Relaxed structures from a DFT study of the gas-phase reaction Hf(CH3)2Cp2 + SiCl(OSiH3)3 → Hf(CH3)2CpCl + Si(OSiH3)3(cyclo[CHCHCHCHCH]); second reactant: a molecular model of a chloride, surface modeled: silica

They can include metastable forms and fragments. Learned potentials proposed many of the starting structures.

A free molecule (7 C, 1 Cl, 11 H and 1 Hf atoms, singlet), relaxed in ωB97X-D3(BJ):
20
pbc="F F F"
Hf -0.137 0.651 0.408
C -0.543 -0.519 2.246
H -0.97 -1.516 2.045
H -1.291 0.051 2.831
H 0.339 -0.659 2.895
C -2.163 0.842 -0.466
H -2.806 1.314 0.302
H -2.205 1.484 -1.364
H -2.619 -0.128 -0.73
C 1.498 0.605 -1.464
H 1.756 1.559 -1.924
C 2.146 0.021 -0.344
H 2.986 0.45 0.202
C 1.489 -1.201 -0.045
H 1.739 -1.883 0.767
C 0.433 -1.366 -0.976
H -0.28 -2.191 -0.995
C 0.44 -0.255 -1.856
H -0.256 -0.084 -2.676
Cl 0.443 2.826 1.145

The products' complex (12 C, 1 Cl, 25 H, 1 Hf, 3 O and 4 Si atoms, singlet), relaxed in ωB97X-D3(BJ):
46
pbc="F F F"
Hf -0.059 -1.831 2.01
C -2.155 -1.922 1.299
H -2.389 -1.539 0.293
H -2.766 -1.35 2.024
H -2.504 -2.971 1.339
C -0.222 -2.906 3.938
H -0.977 -2.365 4.541
H -0.569 -3.949 3.833
H 0.713 -2.924 4.524
C -0.205 0.072 -2.45
H 0.781 -0.395 -2.459
C -1.026 0.249 -3.517
H -0.817 -0.062 -4.543
C -2.24 0.936 -3.082
H -3.072 1.207 -3.734
C -2.155 1.183 -1.75
H -2.905 1.676 -1.129
C -0.826 0.718 -1.253
H -0.857 0.112 -0.334
C 2.231 -2.375 1.235
H 3.061 -1.926 1.782
C 1.559 -1.794 0.129
H 1.781 -0.819 -0.307
C 0.523 -2.678 -0.268
H -0.185 -2.511 -1.08
C 0.557 -3.804 0.594
H -0.129 -4.651 0.563
C 1.614 -3.622 1.52
H 1.893 -4.309 2.318
Si 0.926 3.196 -3.665
H -0.184 3.043 -4.637
H 1.599 4.5 -3.898
H 1.911 2.101 -3.853
O 0.34 3.197 -2.133
Si 0.217 2.221 -0.846
Cl 0.352 0.441 2.58
O 1.697 1.692 -0.418
Si 2.873 2.049 0.674
H 2.35 2.887 1.776
H 3.965 2.775 -0.024
H 3.415 0.774 1.207
O -0.427 3.075 0.367
Si -1.642 3.129 1.465
H -2.388 1.845 1.476
H -1.082 3.406 2.808
H -2.577 4.219 1.084

The products' complex (12 C, 1 Cl, 25 H, 1 Hf, 3 O and 4 Si atoms, singlet), relaxed in ωB97X-D3(BJ):
46
pbc="F F F"
Hf -0.352 -1.807 2.003
C -0.548 -2.876 3.932
H -0.918 -2.136 4.668
H -1.276 -3.705 3.904
H 0.402 -3.279 4.323
C -2.42 -1.066 1.721
H -2.681 -0.561 0.777
H -2.62 -0.355 2.546
H -3.123 -1.911 1.845
C 0.792 -2.245 -0.157
H 1.286 -1.396 -0.631
C -0.556 -2.646 -0.344
H -1.281 -2.169 -1.003
C -0.8 -3.761 0.499
H -1.75 -4.286 0.602
C 0.395 -4.054 1.204
H 0.53 -4.85 1.934
C 1.378 -3.112 0.801
H 2.401 -3.048 1.175
C -0.707 1.028 -1.098
H -0.796 0.404 -0.194
C -0.567 0.297 -2.394
H 0.171 -0.483 -2.588
C -1.439 0.825 -3.291
H -1.53 0.538 -4.341
C -2.237 1.858 -2.634
H -3.016 2.449 -3.12
C -1.848 1.96 -1.338
H -2.258 2.636 -0.586
Si -0.165 3.35 1.737
H -1.282 2.38 1.875
H -0.738 4.704 1.52
H 0.662 3.355 2.965
O 0.772 2.965 0.449
Si 0.855 2.039 -0.875
Cl 0.984 0.103 2.471
O 2.098 0.996 -0.74
Si 3.508 0.839 0.09
H 4.635 1.175 -0.818
H 3.642 -0.578 0.513
H 3.542 1.734 1.27
O 1.094 3.01 -2.149
Si 1.37 2.927 -3.763
H 1.856 1.577 -4.147
H 2.409 3.932 -4.102
H 0.128 3.242 -4.511

An intermediate (12 C, 1 Cl, 25 H, 1 Hf, 3 O and 4 Si atoms, singlet), relaxed in ωB97X-D3(BJ):
46
pbc="F F F"
Hf -0.544 -1.852 0.105
C -1.914 -3.305 -0.916
H -2.944 -2.913 -0.971
H -1.612 -3.584 -1.942
H -1.957 -4.24 -0.331
C -1.663 -1.651 2.027
H -1.223 -0.843 2.639
H -2.729 -1.412 1.867
H -1.62 -2.573 2.63
C 0.711 -3.678 1.237
H 0.154 -4.345 1.895
C 1.33 -2.46 1.617
H 1.329 -1.998 2.603
C 1.909 -1.887 0.46
H 2.442 -0.936 0.444
C 1.65 -2.754 -0.637
H 1.969 -2.602 -1.669
C 0.916 -3.866 -0.153
H 0.559 -4.706 -0.746
C -0.286 0.615 -0.226
H 0.365 0.574 0.743
C 0.132 -0.001 -1.491
H 1.154 -0.011 -1.867
C -0.991 -0.499 -2.124
H -1.012 -1.009 -3.087
C -2.145 -0.244 -1.296
H -3.166 -0.531 -1.542
C -1.735 0.414 -0.154
H -2.359 0.76 0.667
Si -0.181 3.44 -3.137
H 0.585 4.71 -3.113
H 0.672 2.36 -3.7
H -1.394 3.593 -3.974
O -0.674 3.034 -1.621
Si 0.076 2.501 -0.287
Cl 1.407 0.964 2.307
O 1.656 2.678 -0.491
Si 3.146 2.668 0.243
H 3.997 3.458 -0.691
H 3.69 1.293 0.287
H 3.131 3.345 1.552
O -0.596 3.178 0.987
Si -0.53 3.472 2.621
H -1.109 2.342 3.377
H -1.424 4.65 2.798
H 0.827 3.85 3.058
